HSE06 on r2SCAN geometries predicts that an O atom (bonded to 2 In and 2 Zn; 3.31 Å from the defect) at an O vacancy holding two H (charge +2; as one H on metal and a hydroxyl; the missing O was bonded to 2 In and 1 Ga; nearest metals Ga at 1.8 Å, In at 2.3 Å, In at 2.4 Å, Zn at 3.4 Å and Zn at 3.7 Å) in amorphous oxide with a metal composition of In:Ga:Zn = 5:1:6 (remark: such values missed their lab check; a learned potential made the glass) has a ¹⁷O quadrupole coupling constant (C_Q) of -3.29 MHz.

r2SCAN+rVV10 predicts that the reaction SiH(NMe2)3 → SiH(NMe2)2* + NMe2* (dissociative adsorption) on bare TiO2(101) in the anatase structure (1.16 nm² supercell) has a zero-point energy correction to the activation barrier from the adsorbed state of -0.03 eV, a zero-point energy correction to the transition-state energy relative to the separated reactants of 0.01 eV, a ΔZPE of adsorption prior to reaction of 0.04 eV and a ZPE correction to the reaction energy, separated reactants to product of 0.00 eV.

harmonic transition-state theory on r2SCAN+rVV10//rev-vdW-DF2 gives the reaction SiCl3I* → SiCl2I* + Cl* on Co/Si-terminated CoSi2(110) (remark: the same calculation in rev-vdW-DF2 missed its lab check on barriers; a lower path, on which other bonds change too, may exist) a base-10 logarithm of the forward reaction rate constant in s⁻¹ at 200 °C of 2.4, a base-10 logarithm of the forward reaction rate constant in s⁻¹ at 300 °C of 4.3, a base-10 logarithm of the forward reaction rate constant in s⁻¹ at 400 °C of 5.7, a base-10 logarithm of the per-site reverse rate constant in s⁻¹ at 300 °C and unit coverages of -7.7 and a log₁₀ of the surface reaction probability per collision from the gas phase at 300 °C of -5.7.

r2SCAN on HSE06 geometries predicts that the (H_i + S_As) complex in GaAs (charge +1, spin 1/2, about C3v symmetry, nucleus: As with 4 Ga at 2.44 to 2.45 Å, 8.52 Å from the atom with the most spin, mean of 3 alike) (remark: this charge is never the stable one) has a local spin population from Voronoi analysis of 0.015 electrons.

r2SCAN on r2SCAN+rVV10 geometries predicts that a substrate-free ZrO2 film 6 cation layers thick, cut parallel to the (101) plane of the tetragonal P42/nmc crystal (Al substituting Zr (1) and F substituting O (1) per 45 Å² surface cell, in the first cation layer, bare, hkl referred to 3.6 × 3.6 × 5.2 Å) (remark: not checked against measurements) has an Al solution energy with corundum Al2O3 and HF as sources and monoclinic ZrO2 and H2O as sinks of -0.856 eV per Al and a change in vacuum-level discontinuity on dopant incorporation (surface near the dopants minus remote surface) of 0.11 eV.

HSE06 on r2SCAN geometries predicts that an O atom (bonded to 1 Ga and 2 Zn; 3.94 Å from the defect) at interstitial H (charge -1; as a hydroxyl; nearest metals Zn at 2.4 Å, Zn at 2.4 Å, Zn at 2.7 Å, Zn at 2.9 Å and Ga at 3.3 Å) in amorphous Ga-Zn oxide (Ga:Zn = 1:2) (remark: such values missed their lab check; a learned potential made the glass; metals trap two of the electrons, and in HSE06 such forms are almost never as stable as charge +1; includes a lasting rearrangement of the glass) has a ¹⁷O quadrupole coupling constant (C_Q) of 5.37 MHz.

LAK on r2SCAN geometries gives an O atom (bonded to 1 In and 2 Ga; 3.15 Å from the defect) at an O vacancy holding one H (charge -1; as H on metal; the missing O was bonded to 2 Ga; nearest metals Ga at 1.9 Å, Ga at 2.3 Å, Zn at 2.6 Å, Ga at 2.9 Å and Zn at 3.0 Å) in amorphous oxide with a metal composition of In:Ga:Zn = 1:4:1 (remark: such values missed their lab check; a learned potential made the glass; metals trap two of the electrons, and in HSE06 such forms are almost never as stable as charge +1) a ¹⁷O quadrupole coupling constant (C_Q) of 4.84 MHz.

HSE06 on r2SCAN geometries gives a Zn atom (neighbours O at 1.90, 1.92 and 1.94 Å; nearest metal Zn at 2.77 Å; 2.52 Å from the defect) at an O vacancy (charge +2; the missing O was bonded to 2 In and 1 Zn; nearest metals In at 2.2 Å, In at 2.3 Å, Zn at 2.5 Å, Zn at 2.9 Å and Ga at 3.5 Å) in amorphous oxide with a metal composition of In:Ga:Zn = 2:1:2 (remark: such values missed their lab check; a learned potential made the glass) a ⁶⁷Zn quadrupolar coupling constant C_Q of 52.0 MHz and a quadrupolar asymmetry of 0.14.

r2SCAN+rVV10 gives a bilayer of ZrSSe (Se-Zr-S from the bottom) on SnSe2 in AbC CaB stacking (sites lettered from the bottom, anions in capitals, strained to a common lattice) (remark: not checked against measurements) a total energy referenced to the AbC AbC stacking order of 81.00 meV per unit cell, an interlayer separation measured between the facing planes of atoms of 3.761 Å and a Δφ (electrostatic potential in vacuum, above minus below) of -20.2 mV.

RPBE on rescaled r2SCAN geometries gives Cl trapped at a vacancy of N in Ti2CN (I41/amd) (Cl next to 6 Ti and 8 C and 4 N, including the vacancy's formation, Cl taken from HCl with release of H2, removed N referred to the pure element) (remark: not checked against measurements) a solution energy E_sol excluding zero-point energy of 4.04 eV and a dissolution energy with r2SCAN zero-point correction of 4.06 eV.

r2SCAN+rVV10 predicts that the band of the antisymmetric deformation of SiH3 bonded to Si (2 modes per cell) at the reacting site after the step SiH3CH3(g) → SiH3* + CH3* (at the two atoms of one dimer (bare Si and bare Si)) on otherwise H-covered Si(001)-2×1 (2.4 nm² cell) (remark: not checked against measurements; the product may have lower forms) has an IR intensity per cell from the dynamic dipole normal to the surface of 2.2 km/mol.

rev-vdW-DF2 predicts that the reaction Rh(MeCp)(chd)* → Rh(chd)* + (MeCp)* on Rh(100) (chd: 1,3-cyclohexadiene) (remark: this method missed its lab check; an adsorbed state has a lower form, perhaps behind a barrier; the path may rise further; only an estimate, as no saddle converged) has a forward barrier Ea,fwd, referenced to the adsorbed reactant of 0.20 eV.

r2SCAN ΔSCF on r2SCAN+rVV10 geometries gives an N atom (in C2H6N; bonded to 2 C, and to Si and Ni of the surface) of reacted Ta(NMe2)5 (split into C8H24N4Ta (on Ni and Si) and C2H6N (on Ni and Si)) on bare NiSi(010), in the setting Pnma, whose b is the shortest axis (coverage 0.44 per nm²) (remark: its lab check passed, but had no case like this; the thin slab distorts; the surface is metastable, as it has a lower form; other products may be lower) an EB(N 1s) (EF = 0, calibrated to one experimental line) of 398.91 eV.

HSE06 on r2SCAN geometries gives an O atom (bonded to 4 Zn; 3.90 Å from the defect) at an O vacancy holding one H (charge -1; as H on metal; the missing O was bonded to 1 Ga and 3 Zn; nearest metals Zn at 1.5 Å, Ga at 1.7 Å, Zn at 2.0 Å, Zn at 2.3 Å and Ga at 3.5 Å) in amorphous In-Ga-Zn oxide (In:Ga:Zn = 1:3:6) (remark: such values missed their lab check; a learned potential made the glass; metals trap two of the electrons, and in HSE06 such forms are almost never as stable as charge +1) a ¹⁷O quadrupole coupling constant (C_Q) of 4.65 MHz.

HSE06 (partly with r2SCAN force constants) + T-matrix gives the Fe_i defect in AlAs (neutral defect with 2 unpaired electrons) (remark: not checked against measurements; leaves out scattering by the defect's spin or reorientation) a lowest frequency of resonant phonon scattering, identified from phase shifts, sharp or broad of 4.2 THz.

r2SCAN ΔSCF on r2SCAN+rVV10 geometries predicts that a surface Al atom (bonded to 4 O, and to O of the adsorbate; 1.6 Å below the adsorbate-free surface's top heavy atom) beside intact adsorbed MeOH on OH-terminated α-Al2O3(0001) with terminal and bridging OH densities of 5.1 and 5.1 nm⁻², respectively (surface concentration Γ = 0.73 nm⁻²) (remark: its calibration, in a metal, may not carry over; a bond of the surface opens) has an Al 2p3/2 core-level binding energy (CLBE, from the surface's pre-adsorption vacuum level, aligned to one measured peak) of 80.52 eV.

DFT (r2SCAN) predicts that the (H_i + N_O) complex in argutite (GeO2) (charge +1, Cs symmetry, atom: the defect's H, with 1 O as neighbours) has an Einstein wavenumber ν̃_E in the stiffest direction with the remaining atoms held fixed of 3207 1/cm, a ν̃_E (intermediate-stiffness axis, all other atoms fixed) of 1259 1/cm and an Einstein wavenumber along the softest principal axis (all other atoms fixed) of 889 1/cm.

r2SCAN + transition-state theory gives interstitial H in amorphous In-Ga-Mg-O with an In:Ga:Mg atomic ratio of 1:1:1 (model 4 (154 atoms/cell)) (remark: a learned potential made the glass; the activation energy is too high, to judge by measurements on In-Ga-Zn oxides) a log10 defect diffusivity (cm²/s), 100 °C, EF at conduction band minimum, trapping at q = -1 of -19.6, a log10 defect diffusivity (cm²/s), 200 °C, EF at conduction band minimum, trapping at q = -1 of -15.6, a log10 defect diffusivity (cm²/s), 300 °C, EF at conduction band minimum, trapping at q = -1 of -13.0 and a log10 defect diffusivity (cm²/s), 400 °C, EF at conduction band minimum, trapping at q = -1 of -11.1.

PBEsol on r2SCAN geometries predicts that rhodium diffusion by exchange with a vacancy in NiSi2 (Fm-3m) (occupying the Si lattice site, associated with a missing Si atom) (remark: the same calculation in r2SCAN missed its lab check; a lower, disordered structure isn't counted; may not be converged with the cell's size; an upper bound) has a diffusion activation energy at constant vacancy concentration of 1.90 eV.

B3LYP-D4/C-PCM gives TS1 (SiF3-OSi(OH)3 + HF, Si–O cleavage, SiO2 cluster model, aq.) (no further explicit waters, etchant at 1 mol/L, associative path; at this point: Si-F forms and H transfer) a d(Si–O) for the bond to the leaving group of 1.693 Å, a magnitude of the unstable-mode frequency of 1092 1/cm, a Si-F distance (forming bond) of 1.961 Å and an angle between the incoming and leaving groups at the reaction center of 72 degrees.

one-shot HSE06 on r2SCAN+rVV10 orbitals and geometries predicts that an isolated slab with 6 metal-atom layers built from bulk P21/c ZrO2 in the (001) orientation (p(2×1), clean surfaces, 1 Hf on Zr sites per 54 Å², dopants one cation layer below the surface) (remark: the same calculation in r2SCAN+rVV10 missed its lab check) has a segregation energy from the film's middle (negative if favorable) of -0.023 eV per Hf.

DFT (r2SCAN) predicts that the recoil ejection of GeF3 from the surface of F-modified Ge(100) (15.6 F atoms/nm² added to the clean p(2×2) buckled-dimer surface) (recoil group: whole GeF3, direction: outward normal, surface attachment: 1 Ge-Ge bond, depth of group's Ge below highest atom: 1.12 Å, cell: 1.28 nm², temperature: 0 K) has a length of its Ge-Ge bond to the surface (before the kick) of 2.41 Å, an average intra-group Ge-F bond length before the kick of 1.75 Å and a total QTAIM charge of the group prior to recoil of -0.15 e.

r2SCAN-D4//ωB97X-D3(BJ) gives the reactant complex of the gas-phase protolysis Co(acac)2 + (CH3)2NNH2 → Co(CH3N(CH3)NH)(acac) + Hacac (quartet; Hacac: acetylacetone (enol), acac: acetylacetonate) (remark: not checked against measurements) an enthalpy minus the summed enthalpies of the isolated reactants, all at 298 K of -55.8 kJ/mol.

HSE06-D3(BJ)//r2SCAN+rVV10 predicts that the reaction Sc(HCOO)* + 2 F* → Sc vacancy + ScF2(HCOO)(g) at a top Sc atom (originally bonded to 6 F) on hexacoordinate site on the (100) face of ScF3 (1.62 nm² surface cell) (remark: not checked against measurements; includes a rearrangement of the surface; the vacancy's form may be peculiar to r2SCAN+rVV10) has an E_des of the etch product of 5.43 eV.

r2SCAN+rVV10 predicts that the reaction O-InMe(dmp)* + O3 → O-In(dmp)(OOOMe)* (oxidant's insertion; following O-H* + InMe2(dmp) → O-InMe(dmp)* + CH4; the grafted In is bonded to one O of the surface; dmp = 3-dimethylaminopropyl) on OH-terminated α-cristobalite SiO2(101), 4.9 single SiOH/nm² (1.63 nm² surface cell) has a ZPE correction to the reaction energy, separated reactants → product of 0.16 eV.

ωB97X-D3(BJ) predicts that the pre-reactive complex for the protonolysis reaction SiCl(CH3)(OH)2 + H2O → SiCl(OH)3 + CH4 in the gas phase (total electron spin 0) has an entropy relative to the separated reactants at 298 K and 1 bar of -134.4 J/(mol K) and a Σq_Hirshfeld (atoms of reactant 1) of -0.05 e.

PBEsol on HSE06 geometries gives an O vacancy (charge 0; 3.0 Å into the orthorhombic Hf0.5Zr0.5O2 from the interface; nearest its centre are Hf at 2.1 Å, Zr at 2.1 Å and Zr at 2.3 Å) in a stack of orthorhombic Hf0.5Zr0.5O2(100) on amorphous SiO2 (remark: atoms' shifts narrowly missed their lab check; one small model of the interface; the alloy is an ordered stand-in) an initial-state contribution to the defect-induced O 1s binding-energy shift of an atom 3.6 Å from the defect's center of 0.01 eV and an initial-state contribution to the defect-induced Zr 3d binding-energy shift of an atom 3.7 Å from the defect's center of 0.02 eV.

PBEsol ΔSCF on r2SCAN+rVV10 geometries predicts that a surface Hf atom (bonded to 3 O and 4 F, and to N of the adsorbate; 1.8 Å below the adsorbate-free surface's top heavy atom) beside intact adsorbed NMe3 on fluorinated monoclinic HfO2(-111), with 18.3 F per nm² (coverage 0.76 per nm²) (remark: its lab check passed, but had no case like this; the surface is metastable, as it has a lower form; its calibration, in a metal, may not carry over; a bond of the surface opens; less sure for a transition metal in a compound) has a Hf 4f7/2 core-level binding energy (CLBE, from the surface's pre-adsorption vacuum level, aligned to one measured peak) of 24.33 eV.

PBEsol + non-self-consistent spin-orbit coupling on rescaled r2SCAN geometries predicts that a free-standing 1.82 nm thick (001) film of HfSi2 (Cmcm) (thickness of 10 atomic planes) has an electronic density of states at the Fermi energy, N(EF) of 0.247 states/(eV atom).

rev-vdW-DF2 with HSE06 band edges predicts that interstitial Ta in InAl3As4 (P-43m) (an ordered alloy, with the pure elements as reservoirs) (remark: a lower state may be missing; not checked against measurements) has a ΔHf (EF = E_VBM + Eg/2) of 3.98 eV and a favoured charge state with the Fermi energy at the middle of the band gap of 1 e.

DFT (r2SCAN) gives an O atom (bonded to 1 Ga and 3 Zn; 2.63 Å from the defect) at an O vacancy with one H 2.1 Å away (charge -1; as H on metal; the missing O was bonded to 1 Ga and 2 Zn; the metals nearest to the vacant site are Ga at 1.4 Å, Zn at 1.7 Å, Zn at 1.7 Å, Zn at 2.9 Å and Ga at 3.2 Å) in amorphous Ga-Zn mixed oxide with a molar Ga-to-Zn ratio of 1:5 (remark: such values missed their lab check; a learned potential made the glass; metals trap two of the electrons, and in HSE06 such forms are almost never as stable as charge +1) a ¹⁷O quadrupole coupling constant (C_Q) of -3.58 MHz and a quadrupolar asymmetry of 0.24.

DFT (r2SCAN) predicts that an ordered alloy with Si on 1 of 8 N sites in AlN (P63mc) (wurtzite structure, neutral Al8N7Si cell of symmetry P3m1) (remark: good to about 1 Å³) has a misfit volume per Si solute atom with respect to the pure host of 18.8 Å^3.